Simulation summary

Formula & Space group & System & Method & Bond distance r_Al–As (bond with the largest elongation, ε_tensile = 0%) [Å] & Bond distance r_Al–As (bond with the largest elongation, ε_tensile = 1%) [Å] & Bond distance r_Al–As (bond with the largest elongation, ε_tensile = 2.5%) [Å] & Bond distance r_Al–As (bond with the largest elongation, ε_tensile = 5%) [Å] & Bond distance r_Al–As (bond with the largest elongation, ε_tensile = 7.5%) [Å] & Bond distance r_Al–As (bond with the largest elongation, ε_tensile = 10%) [Å] \\
\hline
aluminium arsenide & F-43m & under a constant hydrostatic pressure of 8 GPa, in tension along [111], other stresses relaxed, stress and strain counted from the hydrostatic state & r²SCAN & 2.387 & 2.397 & 2.413 & 2.444 & 2.479 & 2.522 \\